H<sub>2</sub>S on Ta-ended bare θ-TaN(0001), molecular adsorbate, areal density 1.12 nm⁻² by r2SCAN+rVV10 (remark: the surface is metastable, as it has a lower form; at best metastable, as a reacted form is lower in r2SCAN+rVV10) => shortest bond length between an S atom of the adsorbate and an Ta atom of the surface 2.47 angstrom, largest Δd(S-H) on adsorption 0.033 angstrom